With r2SCAN, we obtain for Ni2RuBe2 (space group I4/mmm) a ρ of 7.90 g/cm³, a decomposition energy ΔE_d (compound minus competing phases) of 183 meV per atom, a cohesive energy of the solid of 4.83 eV per atom and an electronic density of states at the Fermi level N(E_F) of 0.76 per eV per atom.
Calculations on MgS2 (space group Pa-3) (temperature: 300, doping: 20) with r2SCAN yield a Fermi surface complexity factor at 300 K for a hole concentration of 10²⁰ cm⁻³ of 5.6, a p-type PF_max (300 K, τ = 10 fs) of 22.5 μW/(cm K²), a p-type PF_max (best axis, 300 K, τ = 10 fs) of 22.5 μW/(cm K²) and a best-to-worst-axis S²σ ratio at 300 K, at the hole concentration that maximizes the best-axis S²σ of 1.0.